Simulation summary

| compound | system | functional | remark | result |
|---|---|---|---|---|
| amorphous SiOCN (hydrogen content 11 at.%, cell composition Si40O40N18C10H14) | reaction Si-N + HCl → Si-Cl + H-N of one molecule with one Si-N bond, at one 1.81 Å bond picked as typical, with the attacked Si bonded to 2 O and 2 N, and the leaving N to 3 Si at angles of 106° and 127° to the bond, with the molecule beside it, before it reacts | r²SCAN+rVV10 | the glass is a bond-switching model | internuclear distance r between the attacked silicon and the leaving nitrogen 1.80 Å; Si–Cl_mol distance at the attacked Si 4.69 Å; d(Cl_molecule–H_transferred) 1.30 Å; leaving N–transferred H separation 3.73 Å |
| amorphous SiN:H containing 20 at.% hydrogen (modeled as Si44N62H26) | reaction Si-N + NH3 → Si-NH2 + H-N of one molecule with one Si-N bond, at one 1.79 Å bond picked for a low transition state and for a low product, with the attacked Si bonded to 1 H and 3 N, and the leaving N to 1 H and 2 Si at angles of 109° and 136° to the bond, with the molecule beside it, before it reacts | r²SCAN+rVV10 | the glass is a bond-switching model | internuclear distance r between the attacked silicon and the leaving nitrogen 1.79 Å; Si–N_mol distance at the attacked Si 3.26 Å; d(N_molecule–H_transferred) 1.02 Å; leaving N–transferred H separation 2.30 Å |
| amorphous SiCN:H dielectric whose H atomic fraction is 21% (represented by Si46N32C26H28) | reaction Si-N + HF → Si-F + H-N of one molecule with one Si-N bond, at one 1.77 Å bond picked for a low transition state, with the attacked Si bonded to 1 H and 3 N, and the leaving N to 3 Si at angles of 113° and 116° to the bond, with the molecule beside it, before it reacts | r²SCAN+rVV10 | the glass is a bond-switching model | internuclear distance r between the attacked silicon and the leaving nitrogen 1.80 Å; Si–F_mol distance at the attacked Si 3.17 Å; d(F_molecule–H_transferred) 1.06 Å; leaving N–transferred H separation 1.37 Å |
| a-Si2N2O | reaction Si-N + NH3 → Si-NH2 + H-N of one molecule with one Si-N bond, at one 1.76 Å bond picked for a low transition state, with the attacked Si bonded to 2 O and 2 N, and the leaving N to 3 Si at angles of 116° and 130° to the bond, at the transition state | r²SCAN+rVV10 | a learned potential made the glass | internuclear distance r between the attacked silicon and the leaving nitrogen 2.63 Å; Si–N_mol distance at the attacked Si 1.80 Å; d(N_molecule–H_transferred) 1.04 Å; leaving N–transferred H separation 1.86 Å |
| amorphous SiBCN (hydrogen content 8 at.%, cell composition Si28B24N54C8H10) | reaction Si-N + H2O → Si-OH + H-N of one molecule with one Si-N bond, at one 1.81 Å bond picked for a low product, with the attacked Si bonded to 4 N, and the leaving N to 2 B and 1 Si at angles of 98° and 110° to the bond, in the product | r²SCAN+rVV10 | the glass is a bond-switching model; the molecule splits at another bond first | internuclear distance r between the attacked silicon and the leaving nitrogen 3.72 Å; Si–O_mol distance at the attacked Si 1.65 Å; d(O_molecule–H_transferred) 5.62 Å; leaving N–transferred H separation 1.02 Å |
| a-Si3N4 | reaction Si-N + HCl → Si-Cl + H-N of one molecule with one Si-N bond, at one 1.74 Å bond picked for a low transition state, with the attacked Si bonded to 4 N, and the leaving N to 3 Si at angles of 91° and 124° to the bond, in the product | r²SCAN+rVV10 | a learned potential made the glass; the molecule falls apart with no barrier; the attacked bond doesn't fully break | internuclear distance r between the attacked silicon and the leaving nitrogen 1.92 Å; Si–Cl_mol distance at the attacked Si 2.20 Å; d(Cl_molecule–H_transferred) 2.24 Å; leaving N–transferred H separation 1.03 Å |